Computed values

formula & symmetry & functional & remark & magnetization M [Bohr magnetons per atom] \\
\hline
Ba2Bi2O5 & P21/c & r²SCAN & - & 0.00 \\
GaNbTi$_{2}$ & Cmcm & r²SCAN & - & 0.00 \\
D019 AlTi$_{3}$ & - & r²SCAN & - & 0.00 \\
GaSc$_{4}$Te$_{3}$ & Pm$\bar{3}$m & r²SCAN+rVV10 & - & 0.00 \\
Ni$_{6}$WNb & Pmm2 & r²SCAN & - & 0.00 \\
Mn$_{3}$W$_{2}$Si & P6$_{3}$/mmc & r²SCAN & - & 0.00 \\
Co$_{3}$Fe$_{2}$ & I4/mmm & r²SCAN & - & 2.27 \\
Fe5Ni & P-3m1 & r²SCAN & - & 2.43 \\
In$_{2}$Sc$_{4}$O & I4/mmm & r²SCAN & - & 0.00 \\
AlGa$_{6}$La$_{2}$ & Amm2 & r²SCAN & - & 0.00 \\
SrSi2 & P4332 & r²SCAN & - & 0.00 \\
TiSi2-type TiGe$_{2}$ & - & r²SCAN & - & 0.00 \\
palmierite-type V$_{2}$Ba$_{3}$O$_{8}$ & - & r²SCAN & - & 0.00 \\
Ga$_{6}$Fe$_{6}$Sc & Immm & r²SCAN & - & 1.00 \\
ZnFe & P4/mmm & r²SCAN & - & 1.26 \\
Hg$_{6}$BaK & P$\bar{6}$m2 & r²SCAN & - & 0.00 \\
Bi$_{2}$Al$_{2}$Y$_{5}$ & Cmce & PBEsol & - & 0.00 \\
Bi$_{3}$In$_{3}$Tm$_{10}$ & P$\bar{6}$2m & r²SCAN & 4f moments left out; the magnetic order is undecided & 0.06 \\
Al$_{2}$Zn$_{3}$S$_{6}$ & C2 & r²SCAN & - & 0.00 \\
Zr5Ir3 & P63/mcm & r²SCAN & - & 0.00 \\
ZnGdSbO & P4/nmm & r²SCAN & - & 0.00 \\
Al$_{6}$TiLi & P4/mmm & r²SCAN & - & 0.00 \\
ScCu2Zn4 & I4/mmm & r²SCAN & - & 0.00 \\
AlGaN$_{2}$ & P3m1 & r²SCAN+rVV10 & - & 0.00 \\
cubic Al$_{3}$Ti & - & r²SCAN & - & 0.00 \\
TbCr$_2$Si$_2$C & P4/mmm & r²SCAN & 4f moments left out & 0.00 \\
AlCr$_{4}$ & I4/m & r²SCAN & - & 0.00 \\
Fe$_{4}$PrB$_{4}$ & P4$_{2}$/n & r²SCAN & 4f moments left out & 0.00 \\
Mg$_{6}$LaGe$_{2}$ & P4/mmm & r²SCAN & - & 0.00 \\
GaCoMn & I4mm & r²SCAN & - & 1.67 \\
Sc$_{3}$SbTe$_{2}$ & Immm & r²SCAN+rVV10 & - & 0.00 \\
Cs$_{2}$GeO$_{2}$Se & Pbcm & r²SCAN+rVV10 & - & 0.00 \\